Compound & Case & Method & Remark & Intrinsic atomic orbital charge summed over the explicit outer waters [e] \\
\hline
[V(C$_3$H$_2$O$_4$)(H$_2$O)$_4$]+ in aqueous media & octahedral, triplet, ligand bound by 2 carboxyl O; ligand, in any protonation state: malonate & ωB97M-V/SMD//B3LYP-D4 with 12 explicit outer waters & - & 0.52 \\
aqueous [Ni(HO2)(H2O2)(O2)(H2O)3] & octahedral, quartet, ligand bound by 2 O and 1 OH, protonated at O ×2 and coordinated O; ligand, in any protonation state: peroxide & ωB97M-V/SMD//B3LYP-D4 with 12 explicit outer waters & a ligand is largely a radical, so the oxidation state is only formal & 0.20 \\
aqueous [Ce(C$_3$H$_2$O$_4$)$_2$(OH)(H$_2$O)$_2$]²⁻ ion & pentagonal bipyramidal, doublet, ligand bound by 4 carboxyl O; ligand, in any protonation state: malonate & ωB97M-V/SMD//B3LYP-D4 with 12 explicit outer waters & - & -0.58 \\
aqueous-phase [Ba(NH$_3$)(H$_2$O)$_8$]2+ & capped square antiprismatic, singlet & ωB97M-V/SMD//B3LYP-D4 with 12 explicit outer waters & - & 0.39 \\
aqueous-phase [In(CN)(H$_2$O)$_5$]2+ & octahedral, singlet, ligand bound by 1 C; ligand, in any protonation state: cyanide & ωB97M-V/SMD//B3LYP-D4 with 12 explicit outer waters & - & 0.74 \\
aqueous-phase [Ga(C$_3$H$_4$N$_2$)$_2$(OH)(H$_2$O)$_3$]2+ & octahedral, singlet, ligand bound by 2 ring N, protonated at ring N ×2; ligand, in any protonation state: pyrazole & ωB97M-V/SMD//B3LYP-D4 with 12 explicit outer waters & - & 0.42 \\
aqueous [Co(C2H4NO2)2(H2O)2]⁺ & octahedral, singlet, ligand bound by 2 amine N and 2 carboxyl O; ligand, in any protonation state: glycinate & ωB97M-V/SMD//B3LYP-D4 with 12 explicit outer waters & - & 0.25 \\
[Co(C$_7$H$_5$O$_2$)(H$_2$O)$_5$]+ in aqueous media & octahedral, quartet, ligand bound by 1 carboxyl O; ligand, in any protonation state: benzoate & ωB97M-V/SMD//B3LYP-D4 with 12 explicit outer waters & - & 0.28 \\
aqueous-phase [Ga(C$_5$H$_8$NO$_2$)(H$_2$O)$_4$]2+ & octahedral, singlet, ligand bound by 1 amine N and 1 carboxyl O; ligand, in any protonation state: L-prolinate & ωB97M-V/SMD//B3LYP-D4 with 12 explicit outer waters & - & 0.59 \\